Formula & Symmetry & Method & Calculated band-gap energy [eV] \\
\hline
monoclinic MgBe2Te3 & Cc & HSE06 & 2.75 \\